First-principles data

Within scalar-relativistic ωB97M-V, a pair of neutral Se and I atoms in vacuum (most stable electronic state found within the spin-unrestricted approach) (remark: unlike r2SCAN's) is found to have a number of excess majority-spin electrons at a distance of 0.6 Å of 3 and a number of excess majority-spin electrons at a distance of 0.7 Å of 1.

Within scalar-relativistic r2SCAN, an isolated pair of neutral Rb and Ta atoms (lowest electronic state found, spin-unrestricted) is found to have a number of excess majority-spin electrons at a distance of 0.35 Å of 2, a number of excess majority-spin electrons at a distance of 0.4 Å of 2, a number of excess majority-spin electrons at a distance of 0.45 Å of 2, a number of excess majority-spin electrons at a distance of 0.5 Å of 2, a number of excess majority-spin electrons at a distance of 0.6 Å of 2 and a number of excess majority-spin electrons at a distance of 0.7 Å of 2.

Within scalar-relativistic Hartree-Fock, a pair of neutral Be and Ne atoms in vacuum (most stable electronic state found within the spin-unrestricted approach) (remark: unlike r2SCAN's) is found to have a number of excess majority-spin electrons at a distance of 0.07 Å of 2, a number of excess majority-spin electrons at a distance of 0.15 Å of 2 and a number of excess majority-spin electrons at a distance of 0.45 Å of 2.

Within scalar-relativistic Hartree-Fock, an isolated pair of neutral Be and Y atoms (lowest electronic state found, spin-unrestricted) (remark: unlike r2SCAN's) is found to have a number of excess majority-spin electrons at a distance of 0.3 Å of 5, a number of excess majority-spin electrons at a distance of 1.6 Å of 3, a number of excess majority-spin electrons at a distance of 1.8 Å of 5, a number of excess majority-spin electrons at a distance of 2 Å of 1, a number of excess majority-spin electrons at a distance of 2.2 Å of 1 and a number of excess majority-spin electrons at a distance of 2.4 Å of 1.

a pair of neutral Rb and Tc atoms in vacuum (most stable electronic state found within the spin-unrestricted approach) was studied in scalar-relativistic r2SCAN (remark: spin-contaminated, so the true ground state's may differ), where its number of excess majority-spin electrons at a distance of 0.3 Å equals 0.00, its number of excess majority-spin electrons at a distance of 1.6 Å equals 0.00 and its number of excess majority-spin electrons at a distance of 1.8 Å equals 0.00.

a pair of neutral Br and Os atoms in vacuum (most stable electronic state found within the spin-unrestricted approach) was studied in scalar-relativistic r2SCAN, where its number of excess majority-spin electrons at a distance of 0.35 Å equals 1, its number of excess majority-spin electrons at a distance of 0.4 Å equals 1, its number of excess majority-spin electrons at a distance of 0.45 Å equals 1, its number of excess majority-spin electrons at a distance of 0.5 Å equals 1, its number of excess majority-spin electrons at a distance of 0.6 Å equals 1 and its number of excess majority-spin electrons at a distance of 0.7 Å equals 1.

Within scalar-relativistic r2SCAN, an isolated pair of neutral N and Cu atoms (lowest electronic state found, spin-unrestricted) is found to have a number of excess majority-spin electrons at a distance of 0.125 Å of 0.00, a number of excess majority-spin electrons at a distance of 0.15 Å of 0.00, a number of excess majority-spin electrons at a distance of 0.2 Å of 0.00, a number of excess majority-spin electrons at a distance of 0.25 Å of 0.00, a number of excess majority-spin electrons at a distance of 0.3 Å of 0.00 and a number of excess majority-spin electrons at a distance of 0.35 Å of 0.00.

Within scalar-relativistic r2SCAN, a pair of neutral S and Rb atoms in vacuum (most stable electronic state found within the spin-unrestricted approach) is found to have a number of excess majority-spin electrons at a distance of 0.5 Å of 3, a number of excess majority-spin electrons at a distance of 0.6 Å of 3, a number of excess majority-spin electrons at a distance of 0.7 Å of 3, a number of excess majority-spin electrons at a distance of 0.8 Å of 3, a number of excess majority-spin electrons at a distance of 0.9 Å of 1 and a number of excess majority-spin electrons at a distance of 1 Å of 1.